At the DFT-r2SCAN level, Zr2HfSiO8 [Cmmm] shows a calculated maximum gap around the Fermi energy of 3.059 eV and a calculated HOMO-LUMO energy gap ΔE_HL of 3.059 eV.